{"compound": "(1 1 0)-oriented half-Heusler TiNiSi surface", "system": "d_slab = 9.9 Å", "method": "DFT-PBE", "surface energy [J/m2]": 2.34}
{"compound": "willemite-II silicon nitride", "space_group": "#220", "system": "substitutional carbon on the nitrogen site, 1 in every 16 substituted", "method": "PW91", "net spin moment of the cell [μB]": 1, "largest spin moment on one atom [μB]": 0.335}
{"compound": "Lu4IrCuZn2", "space_group": "R-3m", "system": "(10-10) surface, 6.9 Å film", "method": "vdW-DF2", "work function [eV]": 2.97}
{"compound": "NaBiCl4", "system": "sheet", "method": "DFT-PBE", "ionization energy [eV]": 7.50}
{"compound": "Pt2GeSi", "space_group": "P21/m", "method": "DFT-PBEsol", "density of states within about 0.2 eV of the Fermi level [states/eV per atom]": 0.243}
{"compound": "Mg2SiO4 (magnesium orthosilicate)", "space_group": "#227", "system": "neutral magnesium on the silicon site, 56 atoms per supercell", "method": "DFT (LDA)", "net spin moment of the cell [μB]": 2, "largest spin moment on one atom [μB]": 0.298}
{"compound": "(11-20)-oriented Ru4Co3 surface", "space_group": "#166", "system": "d_slab = 6.5 Å", "method": "DFT-PBEsol", "surface energy [J/m2]": 2.98}
{"compound": "(0 1 0)-oriented Ag2Cu3Al5 surface", "space_group": "#12", "system": "d_slab = 4.1 Å", "method": "DFT-PBEsol", "calculated band gap [eV]": 0.00}
{"compound": "(0 1 0)-oriented TaVO5 surface", "space_group": "#11", "system": "d_slab = 3.7 Å", "method": "DFT-PBEsol", "surface energy [J/m2]": 0.53}
{"compound": "monoclinic InSe", "space_group": "C2/m", "method": "SevenNet-0+D3(BJ) (machine-learned potential)", "volume [Å³/atom]": 25.5}
{"compound": "ordered Mg0.5Zn0.5O", "space_group": "#166", "method": "SevenNet-0 (machine-learned potential)", "volume [Å³/atom]": 9.9}
{"compound": "MoReS2Se2", "space_group": "#8", "method": "rev-vdW-DF2", "density of states within about 0.2 eV of the Fermi level [states/eV per atom]": 0.417}
{"compound": "Ga2AlP2As", "space_group": "I-4m2", "method": "CHGNet 0.3.0 (machine-learned potential)", "volume [Å³/atom]": 21.7}
{"compound": "Cd2ZnS3", "space_group": "#156", "system": "substitutional indium on the cadmium site (site 1 of 2), 1 in every 8 substituted", "method": "DFT-PBE", "lattice constant a [Å]": 4.090, "lattice constant c [Å]": 10.13, "mean distance from the doped site to its 4 nearest neighbours [Å]": 2.564, "change in volume per atom [%]": 1.680}
{"compound": "ordered Ge0.1Si0.9", "space_group": "#8", "system": "neutral silicon vacancy (site 9 of 9), 30 atoms per supercell", "method": "DFT-PBEsol", "mean outward shift of the defect site's first shell of neighbours [Å]": -0.317, "largest shift of a host atom [Å]": 0.351}
{"compound": "ordered Sn0.5Ge0.5S", "space_group": "#26", "system": "nanosheet, 3 ML", "method": "HSE06@PBE", "remark": "doubtful", "ionization energy [eV]": 5.19}
{"compound": "Y2Zn17", "space_group": "#166", "method": "DFT-PBEsol", "calculated band gap [eV]": 0.00}
{"compound": "(0001)-oriented alpha-quartz silica surface", "space_group": "#154", "system": "d_slab = 5.5 Å", "method": "DFT-PBE", "electron affinity [eV]": 4.86, "measured": "SiO2 (amorphous): electron affinity 0.9 eV (300 K, approximate)"}
{"compound": "graphite (carbon)", "space_group": "#194", "method": "rev-vdW-DF2", "lattice constant a [Å]": 2.466, "lattice constant c [Å]": 6.613, "measured": "a = 2.46, c = 6.71 Å (graphite, pyrolytic graphite)"}
{"compound": "SnPtTeSSe2", "system": "nanosheet", "method": "SevenNet-0 (machine-learned potential)", "mean in-plane Young's modulus of the sheet [N/m]": 28.33}
{"compound": "AgCuNiSn", "space_group": "Pmn21", "system": "(100) surface, 4.5 Å film", "method": "DFT-PBE", "work function [eV]": 4.27}
{"compound": "ordered InSb0.5As0.5", "space_group": "#8", "method": "DFT-PBEsol", "volume [Å³/atom]": 31.2}
{"compound": "PdAu", "system": "(11-20)-cut slab, approximately 7 Å thick, {110} in cubic notation", "method": "DFT-PBE", "work function [eV]": 4.90}
{"compound": "(11-20)-oriented InAlCTe surface", "space_group": "#160", "system": "d_slab = 5.3 Å", "method": "PBE+D4", "work function [eV]": 4.23}